Computed values

According to DFT (r2SCAN), Zr2VRu5B2 (P4/mbm) has an average volume per atom of 13.3 Å³/atom.
According to r2SCAN+U+rVV10, CsBiFeCl6 (C2) has an average volume per atom of 33.7 Å³/atom.
At the r2SCAN+rVV10 level, NaInNpS4 (Imma) shows an average volume per atom of 25.2 Å³/atom.
According to DFT (r2SCAN), Sc5Ru4In (P4/mmm) has an average volume per atom of 17.5 Å³/atom.